Simulation summary

When ilmenite-type MnGeO3 in R-3 is calculated with LDA+U, the computed bandgap energy is 2.2 eV.